Calculated properties

crystal; space group; case; method; remark; top zone-centre optical mode [cm⁻¹]
HfTiSe4; P2/m; -1% biaxial strain in the (100) plane; rVV10; without LO-TO splitting; 257
Al4SiC4; P6_3mc; [1-100] axis strained uniaxially by +2%; PBE0; without LO-TO splitting; 933